- single CuInP₂S₆-type layer of AgSbP₂Se₆, relaxed from a polar start, dipole pointing down: r²SCAN+rVV10 (remark: not checked against measurements; it has no polar well) Ag–Se bond length for Ag in 6-fold coordination 2.87 Å, Sb–Se bond length for Sb in 6-fold coordination 2.89 Å